First-principles data

N on Si's site in zinc-blende SiGe [F-43m] (an ordered alloy, charge 0, spin 1/2, about Td symmetry, nucleus: Si with 4 Ge at 2.40 to 2.42 Å, 6.2 Å from the atom with the most spin, mean of 12 alike) was studied in DFT-HSE06, where its site spin magnetisation (Voronoi-cell integration) equals 0.008 electrons, its integrated s spin density inside the atomic PAW sphere equals 0.001 electrons and its site-projected net spin of p character (PAW sphere) equals 0.002 electrons.

C in an interstitial position paired with a Zn substitutional (Cᵢ–Zn(Si)) in diamond cubic elemental silicon [Fd-3m] (charge -1, spin 1/2, about C2v symmetry, nucleus: Si with 4 Si at 2.34 to 2.36 Å, 5.2 Å from the atom with the most spin, mean of 4 alike) was studied in DD-PBE0 on HSE06 geometries (remark: a lower, rearranged state exists), where its site spin magnetisation (Voronoi-cell integration) equals 0.013 electrons.

H in an interstitial position paired with F in an interstitial position (Hᵢ–Fᵢ) in monoclinic hafnium dioxide [P2₁/c] (charge +1, spin 1/2, about C1 symmetry, nucleus: Hf with 7 O at 2.04 to 2.24 Å, 4.25 Å from the atom with the most spin) was studied in DD-PBE0 on HSE06 geometries, where its site spin magnetisation (Voronoi-cell integration) equals 0.006 electrons.

Within r2SCAN on HSE06 geometries, C replacing O (C(O)) in monoclinic zirconium oxide [P2₁/c] (charge +2, spin 1, on the O site with 3 Zr at a mean 2.09 Å, about C1 symmetry, nucleus: C with 1 O at 1.32 Å and 3 Zr at 2.37 to 2.44 Å, part of the defect and with the most spin) (remark: this charge is never the stable one; the ground state is unsure) is found to have a site spin magnetisation (Voronoi-cell integration) of 1.192 electrons.

Y replacing Si (Y(Si)) in 4H-carborundum (4H polytype, charge 0, spin 1/2, on the quasi-cubic site of Si, about Cs symmetry, nucleus: Si with 4 C at 1.87 to 1.89 Å, 4.46 Å from the atom with the most spin, mean of 2 alike) was studied in PBEsol on HSE06 geometries, where its site spin magnetisation (Voronoi-cell integration) equals 0.011 electrons.

C on Si's site next to Sn on Si's site in α-quartz SiO2 [P3221] (charge +1, spin 1/2, about C1 symmetry, nucleus: Si with 4 O at 1.61 to 1.62 Å, 3.44 Å from the atom with the most spin) was studied in PBEsol on HSE06 geometries, where its site spin magnetisation (Voronoi-cell integration) equals 0.000 electrons.

C replacing N (C(N)) in β-trisilicon tetranitride (charge 0, spin 1/2, on the N site with 3 Si at a mean 1.73 Å, about C3h symmetry, nucleus: Si with 4 N at 1.73 Å, 4.32 Å from the atom with the most spin, mean of 6 alike) was studied in PBEsol on HSE06 geometries, where its site spin magnetisation (Voronoi-cell integration) equals 0.001 electrons.

Within r2SCAN on HSE06 geometries, the O vacancy (V(O)) in orthorhombic disilicon dinitride oxide [Cmc2₁] (charge +1, spin 1/2, about Cs symmetry, nucleus: Si with 1 O at 1.62 Å and 3 N at 1.71 to 1.75 Å, 3.0 Å from the atom with the most spin, mean of 2 alike) (remark: this charge is never the stable one) is found to have a site spin magnetisation (Voronoi-cell integration) of 0.005 electrons.

Ru replacing Zn (Ru(Zn)) in wurtzite zinc(II) oxide (charge +3, spin 1/2, about Cs symmetry, nucleus: Ru with 5 O at 1.77 to 2.08 Å, part of the defect and with the most spin) was studied in r2SCAN on HSE06 geometries, where its site spin magnetisation (Voronoi-cell integration) equals 0.674 electrons.

Within DFT-HSE06, Pt replacing Ga (Pt(Ga)) in monoclinic indium gallium zinc oxide [P2/m] (Ga and Zn ordered in rows, charge +2, spin 1/2, about C1 symmetry, nucleus: In with 6 O at 2.13 to 2.25 Å, 3.68 Å from the atom with the most spin) is found to have a site spin magnetisation (Voronoi-cell integration) of 0.000 electrons.

Fe on Ti's site in anatase TiO2 [I41/amd] (charge +1, spin 3/2, about D2d symmetry, nucleus: Ti with 6 O at 1.88 to 2.01 Å, 3.04 Å from the atom with the most spin, mean of 4 alike) was studied in PBEsol on HSE06 geometries (remark: a lower, rearranged state exists), where its site spin magnetisation (Voronoi-cell integration) equals 0.008 electrons.

Mg replacing Sn (Mg(Sn)) in rutile stannic oxide (charge -1, spin 1/2, about Cs symmetry, nucleus: Sn with 6 O at 2.01 to 2.14 Å, 2.14 Å from the atom with the most spin) was studied in PBEsol on HSE06 geometries, where its site spin magnetisation (Voronoi-cell integration) equals -0.005 electrons.

Cu replacing Hf (Cu(Hf)) in monoclinic hafnium zirconate [Pc] (polar orthorhombic phase, Hf and Zr in alternate (001) planes, charge 0, spin 3/2, about C1 symmetry, nucleus: Cu with 6 O at 1.96 to 2.17 Å, part of the defect and with the most spin) was studied in DD-PBE0 on HSE06 geometries (remark: a lower, rearranged state exists), where its site spin magnetisation (Voronoi-cell integration) equals 1.003 electrons.

Within DD-PBE0 on HSE06 geometries, the In vacancy (V(In)) in zinc-blende indium(III) phosphide [F-43m] (charge -1, spin 1, about C2v symmetry, nucleus: In with 4 P at 2.51 to 2.59 Å, 4.91 Å from the atom with the most spin, mean of 2 alike) (remark: a lower, rearranged state exists; the ground state is unsure) is found to have a site spin magnetisation (Voronoi-cell integration) of -0.001 electrons.

Within DFT-HSE06, a N substitutional (N(Ge)) in germanium-I (at the measured lattice, charge 0, spin 1/2, about C3v symmetry, nucleus: Ge with 4 Ge at 2.44 to 2.49 Å, 2.49 Å from the atom with the most spin, mean of 6 alike) (remark: probably depends on the cell's size; sensitive to the k-mesh) is found to have a site spin magnetisation (Voronoi-cell integration) of 0.019 electrons, an integrated s spin density inside the atomic PAW sphere of 0.002 electrons, a site-projected net spin of p character (PAW sphere) of 0.004 electrons and a d-orbital spin population in the atom's PAW sphere of 0.001 electrons.